FeTaF6 in P42/mcm by DFT (r2SCAN) => net magnetization 0.38 μ_B/atom